With HISS, we obtain for monoclinic Ag5Pd2La4 (001) (P2/m) (8.9 Å thick film) a calculated band gap of 0.00 eV.
With MS-B86bl, we obtain for a sheet of WReS2Se2 (Cm) (1 layer) an electronic DOS in a window of about ±0.2 eV centered on the Fermi energy of 0.474 states/eV per atom.
With MACE-MPA-0 (machine-learned potential), we obtain for tetragonal GaFe8 (I4/mmm) a bulk modulus of 175 GPa.
Calculations on a neutral Cd vacancy (site 5 of 5) in Cd5Zn2S4Se3 (R3m) (42-atom cell) with optB88-vdW (remark: doubtful) yield a net spin magnetization integrated over the cell of 0.015 Bohr magnetons.
With SevenNet-0 (machine-learned potential), we obtain for neutral Sc_Rh (next to 7 Ga, 6 Rh and 1 Sc) in monoclinic Ga5Rh6Sc (C2/m) (36-atom cell, μi = μi(pure element)) a formation enthalpy of 0.01 eV.
Calculations on orthorhombic GeSiCSn (100) (Pmm2) (5.4 Å thick film) with GGA-PBEsol yield a surface energy γ of 0.86 J/m².
Calculations on tetragonal Ti6C2N (100) (P4_2/mnm) (7.4 Å thick film) with SevenNet-0 (machine-learned potential) yield a surface energy γ of 2.41 J/m².
With r²SCAN, we obtain for neutral H_i in triclinic Al4Ga4P7As (P1) (32-atom simulation cell) a maximum host-atom displacement Δr_max of 0.467 Å.
Calculations on hexagonal Al6MnSi2 (10-10) (P-62m) (11.8 Å thick film) with optB86b-vdW (remark: doubtful: it includes the strain energy of another functional's geometry) yield a surface energy γ of 1.14 J/m².
With SG4, we obtain for the (10-10) surface of BaIrGa2 (P63/mmc) (7.4 Å film) an electronic DOS in a window of about ±0.2 eV centered on the Fermi energy of 0.982 states/eV per atom.
Calculations on Sc_Nb in tetragonal VNbGe2Sb2 (P4mm) (substituted fraction x = 1/4) with PBEsol+DMFT yield a highest long-lived on-site d-electron moment in the paramagnetic (PM) phase of 0.243 Bohr magnetons and a largest equal-time local magnetic moment of any d shell of 1.901 Bohr magnetons.
With AM05, we obtain for tetragonal GaInAs2 (P-4m2) (remark: doubtful: it includes the strain energy of another functional's geometry) a formation energy from the elements of -0.27 eV per atom.